Q: What does DFT-r2SCAN give for monoclinic ScTa₃N₆ (C2/m)?
A: The formation enthalpy is -1.26 eV atom⁻¹.

Q: What does DFT-r2SCAN give for ilmenite-type MgGeO3 (R-3)?
A: The formation enthalpy is -2.34 eV atom⁻¹.
Measurements on MgGeO3 (phase not stated) find a formation enthalpy of -1208.3 kJ/mol (298 K).

Task: estimate the DFT-r2SCAN result for monoclinic Tb₂W₂Si₂C (C2/m).
Answer: formation enthalpy -0.61 eV atom⁻¹

Q: What does optB86b-vdW give for triclinic Tl₃GaS₃ (P1̄) (non-spin-polarized)?
A: The formation enthalpy is -0.53 eV atom⁻¹.

Task: estimate the DFT-r2SCAN result for orthorhombic BaB₄O₇ (P2₁2₁2).
Answer: formation enthalpy -2.79 eV atom⁻¹

Task: estimate the r2SCAN+rVV10 result for BaSn2N2 (P-3m1).
Answer: formation enthalpy -0.21 eV atom⁻¹

Task: estimate the DFT-r2SCAN result for monoclinic La₂RhSi₂ (C2/m).
Answer: formation enthalpy -0.90 eV atom⁻¹

Task: estimate the DFT-r2SCAN result for orthorhombic Ca₂SmMg₄Ge₄ (Immm).
Answer: formation enthalpy -0.60 eV atom⁻¹

Task: estimate the DFT-r2SCAN result for monoclinic CsAgCu₂S₂ (C2/m).
Answer: formation enthalpy -0.60 eV atom⁻¹

Task: estimate the DFT-r2SCAN result for Ba5Ta2O10 (Cm).
Answer: formation enthalpy -3.16 eV atom⁻¹

Task: estimate the DFT-r2SCAN result for Pd3Bi2P (Cmc21).
Answer: formation enthalpy -0.32 eV atom⁻¹

Q: What does DFT-PBEsol give for tetragonal ReRh₂Pt (P4mm)?
A: The formation enthalpy is -0.12 eV atom⁻¹.

Q: What does DFT-r2SCAN give for trigonal In₂Ti₄N₃ (P3̄m1)?
A: The formation enthalpy is -1.36 eV atom⁻¹.

Task: estimate the DFT-r2SCAN result for orthorhombic LaIrGe₂ (Cmcm).
Answer: formation enthalpy -0.90 eV atom⁻¹

Q: What does DFT-r2SCAN give for hexagonal Pr₅Pt₃ (P6₃/mcm)?
A: The formation enthalpy is -0.93 eV atom⁻¹.

Q: What does DFT-r2SCAN give for layered α-LiAlO₂?
A: The formation enthalpy is -2.98 eV atom⁻¹.
In the lab, LiAlO2 (phase not stated) shows a formation enthalpy of -1188.7 kJ/mol (298 K).

Task: estimate the DFT-r2SCAN result for orthorhombic TiTa₃B₄ (Amm2).
Answer: formation enthalpy -0.91 eV atom⁻¹

Q: What does DFT-PBE give for hexagonal Lu₅Rh₃ (P6₃/mcm)?
A: The formation enthalpy is -0.74 eV atom⁻¹.

Q: What does DFT-r2SCAN give for orthorhombic La₂Pt₂InSnGe₂ (Amm2)?
A: The formation enthalpy is -0.99 eV atom⁻¹.

Task: estimate the DFT-r2SCAN result for rhombohedral Ti₅Sn₂C₄ (R3̄m).
Answer: formation enthalpy -0.80 eV atom⁻¹

Q: What does DFT-r2SCAN give for tetragonal BaMo₂As₂ (I4/mmm)?
A: The formation enthalpy is -0.62 eV atom⁻¹.

Task: estimate the DFT-r2SCAN result for tetragonal CaNi₄Ge₂ (P4₂/mnm).
Answer: formation enthalpy -0.40 eV atom⁻¹

Q: What does DFT-r2SCAN give for tetragonal AlSi₅As₈ (P4̄2m)?
A: The formation enthalpy is -0.08 eV atom⁻¹.

Task: estimate the DFT-r2SCAN result for scheelite-type PbWO₄ (I4₁/a).
Answer: formation enthalpy -2.08 eV atom⁻¹
In experiments on PbWO4 (I41/a), the formation enthalpy is -268.1 kcal/mol (stolzite).